When trigonal PbBrI (P3m1) ((0001)-plane biaxial strain: +1.6%) is calculated with GW (G₀W₀@PBE), the calculated band gap Eg is 3.33 eV.